DFT results

PBEsol+DMFT predicts that a neutral Co-on-Zn antisite in CoZnSnO4 in Imma (28-atom cell) has a largest persistent d-electron local moment in the paramagnet of 2.874 Bohr magnetons and a largest instantaneous d-shell moment m_inst of 2.897 Bohr magnetons.
PBEsol+DMFT predicts that a Zn_Co center (site 1 of 7) in Pd4Co7Fe in P3m1, trigonal (14.3% Zn doping) has a largest persistent d-electron local moment in the paramagnet of 1.762 Bohr magnetons and a largest instantaneous d-shell moment m_inst of 2.404 Bohr magnetons.